Simulation summary

Crystal & Space group & System & Theory & Density of electronic states g(E) within roughly 0.2 eV on either side of the Fermi level [states/eV per atom] & Mean magnitude of the group velocity on the Fermi surface [10⁵ m/s] & G$_{Hill}$ [GPa] & Polycrystalline Young's modulus (Hill) [GPa] & Elastic stiffness constant C$_{11}$ [GPa] & Elastic stiffness constant C$_{12}$ [GPa] \\
\hline
strontium palladium arsenide (SrPdAs) & P$\bar{6}$m2 & on the lattice of BaPdAs & PBEsol & 0.484 & 5.971 & 24.65 & 63.52 & 114.5 & 60.52 \\